DFT-PBEsol predicts that vanadium replacing tungsten at the pure screw (1/2)⟨111⟩ dislocation in tungsten (Im-3m) (Burgers vector 1/2⟨111⟩, line along ⟨111⟩, one defect per 8.2 Å of line) has a distance between V and its closest neighboring atom in the bulk of 2.71 angstrom and a net charge on the vanadium atom from Löwdin population analysis, in the bulk of 0.33 e.
DFT-PBEsol predicts that substitutional V on the Au site at the 1/2⟨110⟩ 60° dislocation in gold (Fm-3m) (Burgers vector 1/2⟨110⟩, line along ⟨110⟩, glide plane (111), one defect per 8.7 Å of line) has a distance between V and its closest neighboring atom in the bulk of 2.84 angstrom, a net charge on the vanadium atom from Löwdin population analysis, in the bulk of 0.22 e and a Hirshfeld-projected atomic moment of vanadium at a bulk site, away from the dislocation of 2.19 μ_B.